tetragonal CaNiSiGe2 (#107) by HSE06 hybrid DFT (remark: doubtful: it includes the strain energy of another functional's geometry) → formation energy -0.4 eV/atom
orthorhombic Sc4CSe3 (#65) by r2SCAN meta-GGA → formation energy -1.6 eV/atom
tetragonal VFe2 (#139) by RPA@PBEsol (remark: doubtful: it includes the strain energy of another functional's geometry) → formation energy -0.1 eV/atom
monoclinic CdZn5STe3Se2 (#8) by DFT (PBEsol) → formation energy -0.5 eV/atom
LaAuGa6 (P4/mmm) by DFT (PBEsol) → formation energy -0.5 eV/atom
monoclinic Zn2HgSe2Te (#8) by r2SCAN meta-GGA → formation energy -0.5 eV/atom
rhombohedral LiYSe2 (#166) by r2SCAN meta-GGA → formation energy -2.0 eV/atom
cubic Ga4PN3 (#221) by r2SCAN meta-GGA → formation energy 0.3 eV/atom
orthorhombic InB3Sb2As2 (#38) by RPA@r2SCAN (remark: doubtful: it includes the strain energy of another functional's geometry) → formation energy 0.3 eV/atom
tetragonal CsCaSb (#129) by DFT-LDA → formation energy -0.9 eV/atom
orthorhombic CdHg3Te4 (#38) by r2SCAN meta-GGA → formation energy -0.2 eV/atom
orthorhombic Pd4Au (#71) by HSE06 hybrid DFT → formation energy 0.0 eV/atom